Relaxed structures from a DFT study of Ti at the Σ9 (221)[1-10] symmetric tilt grain boundary in bcc W

They can include metastable forms and reference structures, such as a clean host or a free molecule. Learned potentials proposed many of the starting structures, and made any amorphous part.

A bicrystal and its third vector (TiW147), relaxed in r2SCAN:
148
Lattice="11.2041 -6.7224 0.0028 2.2408 6.7224 0.0026 0.0107 0.0068 26.5373" pbc="T T T"
W 1.91 5.361 0.003
W 10.329 -1.675 0.237
W 1.041 2.967 0.795
W 5.7 3.003 0.772
W 7.987 -3.817 0.978
W 3.437 1.23 1.164
W 10.16 -5.337 1.296
W 7.955 1.397 1.28
W 1.156 0.069 1.927
W 5.785 0.054 1.888
W 10.2 0.087 2.022
W 3.473 -1.498 2.435
W 7.997 -1.493 2.436
W 12.378 -1.501 2.51
W 3.446 3.732 2.735
W 5.721 -2.988 2.804
W 10.177 -2.997 2.936
W 5.687 2.25 3.423
W 7.945 -4.487 3.536
W 1.224 2.252 3.465
W 10.194 -5.96 4.037
W 3.461 0.769 3.951
W 7.941 0.772 3.997
W 5.709 -0.759 4.496
W 3.461 5.957 4.519
W 10.181 -0.75 4.581
W 5.7 4.474 5.014
W 7.943 -2.231 5.055
W 12.425 -2.246 5.067
W 3.457 2.997 5.524
W 7.939 2.993 5.537
W 10.19 -3.729 5.6
W 1.228 1.502 6.106
W 5.695 1.497 6.064
W 10.185 1.506 6.128
W 3.459 0.002 6.592
W 7.939 -0.001 6.629
W 12.431 0.005 6.656
W 5.7 -1.502 7.13
W 3.46 5.227 7.14
W 10.186 -1.493 7.185
W 7.941 -2.998 7.718
W 12.427 -2.987 7.718
W 5.697 3.735 7.65
W 10.186 -4.468 8.237
W 3.463 2.248 8.191
W 7.935 2.238 8.183
W 5.692 0.742 8.679
W 1.235 0.778 8.735
W 10.182 0.762 8.746
W 3.463 -0.758 9.22
W 7.932 -0.781 9.26
W 12.43 -0.747 9.29
W 3.455 4.507 9.747
W 5.692 -2.255 9.761
W 10.184 -2.255 9.82
W 5.688 2.999 10.306
W 7.927 -3.744 10.486
W 1.245 3.015 10.465
W 7.883 1.49 10.735
W 10.211 -5.2 10.827
W 3.515 1.503 10.803
W 5.666 -0.091 11.279
W 10.122 -0.068 11.335
W 1.323 -0.037 11.336
W 3.448 -1.43 11.935
W 7.885 -1.382 11.977
W 12.428 -1.224 12.049
W 3.506 3.807 12.315
W 5.542 -2.982 12.427
W 10.175 -2.957 12.503
W 5.881 1.73 13.003
W 8.666 1.372 13.243
W 8.974 -5.311 13.264
W 11.545 -5.338 13.279
W 3.139 1.6 13.472
W 7.744 -2.984 14.05
W 1.256 3.759 14.062
W 5.467 3.852 14.255
W 10.021 -1.143 14.377
W 5.498 -1.37 14.537
W 3.309 5.379 14.551
W 7.671 -0.028 15.154
W 12.312 -0.041 15.196
W 3.264 -0.076 15.329
W 5.47 1.513 15.705
W 9.963 1.506 15.701
W 1.118 1.507 15.772
Ti 10.037 -3.715 15.87
W 7.738 3.01 16.081
W 3.294 3.02 16.206
W 7.77 -2.224 16.688
W 12.261 -2.229 16.73
W 5.52 4.503 16.814
W 10.005 -0.765 17.215
W 5.536 -0.755 17.271
W 3.264 5.973 17.312
W 10.007 -5.942 17.787
W 7.755 0.781 17.77
W 3.29 0.772 17.866
W 7.781 -4.449 18.271
W 5.524 2.249 18.33
W 1.032 2.272 18.327
W 5.529 -2.974 18.812
W 10.011 -2.97 18.803
W 3.279 3.747 18.875
W 7.773 -1.478 19.336
W 3.284 -1.486 19.4
W 12.239 -1.479 19.375
W 1.038 0.014 19.929
W 5.531 0.02 19.902
W 10.007 0.021 19.86
W 10.007 -5.208 20.409
W 7.771 1.521 20.399
W 3.28 1.514 20.459
W 7.768 -3.716 20.921
W 1.043 3.004 20.989
W 5.529 3.019 20.991
W 5.533 -2.218 21.454
W 10.006 -2.229 21.456
W 3.281 4.489 21.505
W 7.778 -0.724 21.947
W 12.231 -0.76 22.004
W 3.287 -0.743 22.019
W 5.536 0.803 22.528
W 10.004 0.774 22.489
W 1.038 0.766 22.559
W 10.01 -4.492 23.011
W 7.776 2.277 23.033
W 3.286 2.276 23.09
W 7.782 -2.978 23.575
W 12.222 -2.996 23.733
W 5.546 3.768 23.756
W 5.588 -1.466 24.007
W 9.951 -1.49 24.084
W 3.261 5.226 24.092
W 7.796 0.119 24.535
W 12.146 0.048 24.605
W 3.345 0.093 24.604
W 10.013 1.434 25.213
W 1.042 1.246 25.323
W 5.584 1.4 25.258
W 9.954 -3.813 25.562
W 7.938 3.017 25.698
W 3.305 2.989 25.759
W 7.595 -1.669 26.282
W 4.807 -1.334 26.516
W 4.496 5.344 26.533
